low-density amorphous InGaZnO4 (5.53 g/cm³), O atom (bonded to 2 In and 2 Ga; 2.74 Å from the defect) at an O vacancy holding one H (charge -1; as H on metal; the missing O was bonded to 3 In and 1 Ga; nearest metals Zn at 1.4 Å, In at 1.8 Å, In at 2.3 Å, Ga at 3.0 Å and Ga at 3.5 Å)
functional: HSE06 on r2SCAN geometries
remark: such values missed their lab check; a learned potential made the glass; metals trap two of the electrons, and in HSE06 such forms are almost never as stable as charge +1; includes a lasting rearrangement of the glass; the sign means little, as η is near 1
quadrupole coupling C_Q of ¹⁷O: -3.31 MHz

amorphous In2O3, O atom (bonded to 3 In at 2.07 to 2.15 Å), defect-free, quenched sample 4
functional: r2SCAN with semicore states
remark: such values missed their lab check; a learned potential made the glass
quadrupole coupling C_Q of ¹⁷O: 4.84 MHz

a-InGaZnO (In:Ga:Zn = 2:1:1), O atom (bonded to 2 In, 1 Ga and 1 Zn; 3.49 Å from the defect) at an O vacancy (charge +2; the missing O was bonded to 2 Ga and 1 Zn; nearest metals Zn at 2.0 Å, Ga at 2.2 Å, Ga at 2.3 Å, Ga at 2.5 Å and Ga at 3.3 Å)
functional: LAK on r2SCAN geometries
remark: such values missed their lab check; a learned potential made the glass
quadrupole coupling C_Q of ¹⁷O: 2.14 MHz